Bi3TaO8 [Pc]
functional: the Bethe-Salpeter equation (on r2SCAN's bands)
lowest singlet exciton binding energy from the Bethe–Salpeter equation: 0.210 eV
singlet–triplet energy gap ΔE<sub>ST</sub>: 44.8 meV
energy of the first non-dark singlet exciton relative to the lowest singlet: 0.000 meV
first bright exciton energy above S<sub>1</sub>: 0.000 meV

TiNa<sub>2</sub>TeO<sub>6</sub> [R3, rhombohedral]
functional: the Bethe-Salpeter equation (on r2SCAN's bands)
lowest singlet exciton binding energy from the Bethe–Salpeter equation: 1.299 eV
singlet–triplet energy gap ΔE<sub>ST</sub>: 150.1 meV
polarization-maximized oscillator strength of the lowest bright excitonic transition: 0.3 per nm³
total oscillator strength per unit volume of the lowest-energy bright exciton: 0.233 per nm³
energy of the first non-dark singlet exciton relative to the lowest singlet: 0.000 meV
energy difference ΔE between the lowest bright exciton and the lowest singlet state: 71 meV

A-type Pr<sub>2</sub>O<sub>3</sub>
functional: the Bethe-Salpeter equation (on r2SCAN's bands)
lowest singlet exciton binding energy from the Bethe–Salpeter equation: 0.543 eV
singlet–triplet energy gap ΔE<sub>ST</sub>: 167.9 meV
polarization-maximized oscillator strength of the lowest bright excitonic transition: 1.4 per nm³
total oscillator strength per unit volume of the lowest-energy bright exciton: 0.465 per nm³
energy of the first non-dark singlet exciton relative to the lowest singlet: 110 meV
first bright exciton energy above S<sub>1</sub>: 110 meV

TmSmO<sub>3</sub> [Pnma, orthorhombic]
functional: the Bethe-Salpeter equation (on r2SCAN's bands)
lowest singlet exciton binding energy from the Bethe–Salpeter equation: 0.575 eV
singlet–triplet energy gap ΔE<sub>ST</sub>: 63.4 meV
polarization-maximized oscillator strength of the lowest bright excitonic transition: 1.4 per nm³
total oscillator strength per unit volume of the lowest-energy bright exciton: 0.47 per nm³
energy of the first non-dark singlet exciton relative to the lowest singlet: 0.000 meV
first bright exciton energy above S<sub>1</sub>: 0.000 meV

ZrCa<sub>2</sub>O<sub>4</sub> [Pbam, orthorhombic]
functional: the Bethe-Salpeter equation (on r2SCAN's bands)
lowest singlet exciton binding energy from the Bethe–Salpeter equation: 0.812 eV
singlet–triplet energy gap ΔE<sub>ST</sub>: 36.9 meV
energy of the first non-dark singlet exciton relative to the lowest singlet: 312 meV
first bright exciton energy above S<sub>1</sub>: 346 meV

Au<sub>2</sub>O<sub>7</sub>Se<sub>2</sub> [Pba2, orthorhombic]
functional: the Bethe-Salpeter equation (on r2SCAN's bands)
lowest singlet exciton binding energy from the Bethe–Salpeter equation: 1.106 eV
singlet–triplet energy gap ΔE<sub>ST</sub>: 377.3 meV
energy of the first non-dark singlet exciton relative to the lowest singlet: 0.000 meV

CaN<sub>6</sub> [Fddd, orthorhombic], gap: HSE06
functional: the Bethe-Salpeter equation (on r2SCAN's bands)
lowest singlet exciton binding energy from the Bethe–Salpeter equation: 2.107 eV
first bright exciton energy above S<sub>1</sub>: 1777 meV
energy of the first non-dark singlet exciton relative to the lowest singlet: 481 meV
singlet–triplet energy gap ΔE<sub>ST</sub>: 1054.4 meV

Nb<sub>3</sub>Sc<sub>11</sub>O<sub>24</sub> [P1, triclinic]
functional: the Bethe-Salpeter equation (on r2SCAN's bands)
lowest singlet exciton binding energy from the Bethe–Salpeter equation: 0.795 eV
singlet–triplet energy gap ΔE<sub>ST</sub>: 84.1 meV
polarization-maximized oscillator strength of the lowest bright excitonic transition: 0.64 per nm³
total oscillator strength per unit volume of the lowest-energy bright exciton: 0.21 per nm³
energy of the first non-dark singlet exciton relative to the lowest singlet: 0.000 meV
first bright exciton energy above S<sub>1</sub>: 164 meV

Ti3SnO8 [Immm]
functional: the Bethe-Salpeter equation (on r2SCAN's bands)
lowest singlet exciton binding energy from the Bethe–Salpeter equation: 0.297 eV
singlet–triplet energy gap ΔE<sub>ST</sub>: 11.0 meV
energy of the first non-dark singlet exciton relative to the lowest singlet: 161 meV

CaHfAs<sub>2</sub>O<sub>8</sub> [C2/m, monoclinic]
functional: the Bethe-Salpeter equation (on r2SCAN's bands)
lowest singlet exciton binding energy from the Bethe–Salpeter equation: 0.886 eV
singlet–triplet energy gap ΔE<sub>ST</sub>: 387.8 meV
polarization-maximized oscillator strength of the lowest bright excitonic transition: 1.1 per nm³
total oscillator strength per unit volume of the lowest-energy bright exciton: 0.36 per nm³
energy of the first non-dark singlet exciton relative to the lowest singlet: 0.000 meV
first bright exciton energy above S<sub>1</sub>: 0.000 meV

TaLiO<sub>2</sub> [P6<sub>3</sub>/mmc, hexagonal]
functional: the Bethe-Salpeter equation (on r2SCAN's bands)
lowest singlet exciton binding energy from the Bethe–Salpeter equation: 0.197 eV
singlet–triplet energy gap ΔE<sub>ST</sub>: 65.4 meV
polarization-maximized oscillator strength of the lowest bright excitonic transition: 3.0 per nm³
total oscillator strength per unit volume of the lowest-energy bright exciton: 2.03 per nm³
energy of the first non-dark singlet exciton relative to the lowest singlet: 0.000 meV
first bright exciton energy above S<sub>1</sub>: 0.000 meV

CdRb<sub>2</sub>O<sub>2</sub> [Pbcn, orthorhombic]
functional: the Bethe-Salpeter equation (on r2SCAN's bands)
lowest singlet exciton binding energy from the Bethe–Salpeter equation: 0.435 eV
singlet–triplet energy gap ΔE<sub>ST</sub>: 229.5 meV
polarization-maximized oscillator strength of the lowest bright excitonic transition: 0.811 per nm³
total oscillator strength per unit volume of the lowest-energy bright exciton: 0.27 per nm³
energy of the first non-dark singlet exciton relative to the lowest singlet: 0.000 meV
first bright exciton energy above S<sub>1</sub>: 0.000 meV